HSEsol gives the (0 1 0) face of In₂Mg₅Sr [Immm] (d_slab = 13.0 Å) (remark: doubtful: it includes the strain energy of another functional's geometry) a surface energy of 0.68 J/m2.
HSE gives Se substituting for Te (next to 3 Cr and 1 Mn) in Cr3Mn3Te8 [R-3m] (1 in 16) a net spin moment of the cell of 46 μB and a largest spin moment on one atom of 4.533 μB.
r2SCAN+rVV10 predicts that a neutral P vacancy in SrNi6P2 [P4/mmm] (36-atom cell) has a density of states within about 0.4 eV of the Fermi level of 0.935 states/eV per atom, a spin polarisation near the Fermi level of -35.19 %, a net spin moment of the cell of 9.043 μB and a largest spin moment on one atom of 0.930 μB.
r2SCAN+rVV10 predicts that a Ga-for-Al substitution in AlMo₂Ti [F-43m] (1-in-16 replacement) has a substitution energy of 0.04 eV.
r²SCAN gives a thin film exposing the (001) face of Nb₈TaTi₂ (approximately 12 Å thick, indexed in the ordered unit cell, with V on the outermost Nb sites) (remark: doubtful) a work function of 3.86 eV.
r2SCAN+SOC predicts that the (0 1 0) face of La₇Sr [Immm] (d_slab = 11.4 Å) (remark: doubtful: it includes the strain energy of another functional's geometry) has a surface energy of 0.74 J/m2.
r²SCAN gives the (0 1 0) face of RhScGe [Pnma] (d_slab = 4.1 Å) a calculated band gap of 0.00 eV.
HISS predicts that the (010) surface of ScHf2Zr3N6 [C2/m] (9.6 Å film) has a density of states within about 0.2 eV of the Fermi level of 0.345 states/eV per atom.